crystal; space group; functional; result
C15H13Cl3LuN3O; #2; r²SCAN+rVV10; "absolute value of eQV_zz/h at the oxygen nucleus 9.00 MHz; highest NQR transition frequency for O 2.53 MHz"
Y3RhIn3Ge2; #189; r²SCAN; "absolute value of eQV_zz/h at the indium nucleus 293 MHz; highest NQR transition frequency for In 48.5 MHz; electric field gradient (EFG) V_zz at germanium nuclei -9.63 ×10²¹ V/m²; asymmetry parameter of the electric field gradient at Ge 0.00; absolute value of eQV_zz/h at the germanium nucleus 45.6 MHz; highest NQR transition frequency for Ge 7.61 MHz"
Ca2LaMoO6; #14; r²SCAN+U; "absolute value of eQV_zz/h at the lanthanum nucleus 67.4 MHz; highest NQR transition frequency for La 13.9 MHz; electric field gradient (EFG) V_zz at molybdenum nuclei 4.90 ×10²¹ V/m²; asymmetry parameter of the electric field gradient at Mo 0.77; absolute value of eQV_zz/h at the molybdenum nucleus 2.61 MHz; highest NQR transition frequency for Mo 0.716 MHz"
La2ScPt3Ge4; P-4m2; r²SCAN; "absolute value of eQV_zz/h at the scandium nucleus 0.346 MHz; highest NQR transition frequency for Sc 0.074 MHz"